Computed values

| compound | case | functional | remark | E$_{vac}$ − E$_F$ [eV] |
|---|---|---|---|---|
| Mn4Se3Te | sheet, +1.5% uniaxial strain along a shortest lattice vector, other dimensions held | WC | doubtful | 4.10 |
| NbMoS$_4$ | 2D form, uniaxial strain of +2% in the sheet plane, transverse to the shortest primitive vector | PW91 | - | 6.10 |
| MoReSe4 | sheet, +2.25% uniaxial strain along a shortest lattice vector, other dimensions held | rev-vdW-DF2 | - | 4.43 |
| TiSnSe$_4$ | 2D form, in-plane ε$_{xx}$ = ε$_{yy}$ = -0.75% | PBEsol | - | 5.64 |
| TiSSe | 2D form, uniaxial strain of +2.4% in the sheet plane, transverse to the shortest primitive vector | r2SCAN+rVV10 | - | 5.60 |
| TiSTe | 2D form, uniaxially strained by +3% along a shortest lattice vector, transverse dimensions unchanged | r2SCAN | doubtful | 5.01 |
| TaSnSe$_4$ | 2D form | PBE | - | 5.30 |
| ZrSnSe$_4$ | 2D form, in the unit cell of TiSnSe$_4$ | PBEsol | - | 5.61 |
| Re$_2$Se$_3$S | 2D form | MS2 | doubtful | 4.54 |
| PbCrTe3 | sheet | PW91 | - | 4.93 |
| SnTiSe$_3$Te | 2D form | PBE | doubtful | 5.08 |
| PbZrSe2Te | sheet | rVV10 | doubtful | 6.00 |
| SnSSe | sheet, on the lattice of TiSSe | LDA | doubtful | 5.12 |
| ZrSnP2Cl2 | nanosheet, using the ZrTiP2Cl2 cell parameters | PBEsol | doubtful | 4.88 |
| vanadium(III) oxybromide | 2D form, in the unit cell of TiOBr | PBEsol | - | 5.09 |
| nickel monoxide | 2D form | PBEsol | - | 4.97 |
| ZrTiP2Cl2 | 2D sheet, biaxially strained in plane by +2% | PBEsol | doubtful | 5.54 |
| CuO | sheet, +2.4% uniaxial strain in its plane, at right angles to a shortest lattice vector, other dimensions held | PBEsol | - | 5.19 |
| germanium diselenide | 2D form | PBE | - | 5.64 |
| ReSeTe | 2D form | PBE | - | 4.10 |
| CaCuCl4 | sheet | PBE+D3(BJ) | - | 6.77 |
| CoPdBr$_4$ | 2D form | optB86b-vdW | - | 5.55 |
| NbMoSe$_4$ | 2D form, in-plane ε$_{xx}$ = ε$_{yy}$ = -1.6% | r2SCAN | - | 5.60 |
| MoReS$_4$ | 2D form, in-plane ε$_{xx}$ = ε$_{yy}$ = -1.5% | PBE | - | 4.47 |
| AgGaSSe | 2D form | r2SCAN | doubtful | 4.87 |
| cerium tritelluride | 2D form | PBE | - | 4.57 |
| niobium diselenide | 2D form, in-plane ε$_{xx}$ = ε$_{yy}$ = -0.75% | PBE | - | 5.51 |
| Mo2Ta2Se3Te5 | sheet | r2SCAN | doubtful | 4.85 |
| ZrVS4 | sheet | LDA | - | 5.92 |
| ZnSc$_2$S$_4$ | 2D form | MS2 | doubtful | 7.01 |
| TaS2 | sheet | PBEsol | - | 5.07 |
| VHfS2Se2 | sheet, +1.5% biaxial strain in its plane | PBE | doubtful | 5.68 |